MACE-MPA-0 (machine-learned potential) predicts that Sc5AsS4 (Immm) has a lowest q = 0 optical phonon frequency ν_opt (minus sign if imaginary) of 85.96 1/cm. PBEsol predicts that Ga2La (P6/mmm) (-1% uniaxial strain along [1-100]) has a lowest q = 0 optical phonon frequency ν_opt (minus sign if imaginary) of 56.35 1/cm. MACE-MPA-0 (machine-learned potential) gives Sn2CaSrO6 (P4/mmm) a lowest q = 0 optical phonon frequency ν_opt (minus sign if imaginary) of -198.1 1/cm. PBEsol gives Mg2CdS2Se (R3m) a lowest q = 0 optical phonon frequency ν_opt (minus sign if imaginary) of 43.66 1/cm, a mean electronic dielectric constant ε∞ of 5.066 and a mean long-wavelength refractive index of 2.251. PBEsol predicts that ZnCu2Pb2O2S2 (I4/mmm) has a lowest q = 0 optical phonon frequency ν_opt (minus sign if imaginary) of -34.77 1/cm. MACE-MPA-0 (machine-learned potential) predicts that Ge8Bi2AsP3 (Pm) has a lowest q = 0 optical phonon frequency ν_opt (minus sign if imaginary) of 22.56 1/cm. PET-MAD-S 1.6 (machine-learned potential) gives Ag5Ge (Amm2) a lowest q = 0 optical phonon frequency ν_opt (minus sign if imaginary) of 46.94 1/cm. rVV10 gives C6H14O5 (C2) (at 1.5 GPa) a lowest q = 0 optical phonon frequency ν_opt (minus sign if imaginary) of 73.42 1/cm. SevenNet-l3i5 (machine-learned potential) predicts that PtNi2Al4 (R-3m) has a lowest q = 0 optical phonon frequency ν_opt (minus sign if imaginary) of 82.52 1/cm. EAM (force field) gives CoNiAl6 (R3m) a lowest q = 0 optical phonon frequency ν_opt (minus sign if imaginary) of 47.14 1/cm. r2SCAN gives InIrNbLi (F-43m) a lowest q = 0 optical phonon frequency ν_opt (minus sign if imaginary) of 166.1 1/cm. r2SCAN predicts that PbGe3 (P-4m2) has a lowest q = 0 optical phonon frequency ν_opt (minus sign if imaginary) of 44.56 1/cm. PBEsol gives NbZr2Ge2 (P4/mbm) a lowest q = 0 optical phonon frequency ν_opt (minus sign if imaginary) of 116.5 1/cm. PBEsol gives Na4RbCsAs2 (Pmm2) a lowest q = 0 optical phonon frequency ν_opt (minus sign if imaginary) of 47.21 1/cm. SevenNet-0 (machine-learned potential) gives Ru3MnLa2As4 (P-4m2) a lowest q = 0 optical phonon frequency ν_opt (minus sign if imaginary) of 35.67 1/cm. MACE-MPA-0 (machine-learned potential) predicts that ZnFe5Mn2 (I4/mmm) has a lowest q = 0 optical phonon frequency ν_opt (minus sign if imaginary) of 121.5 1/cm.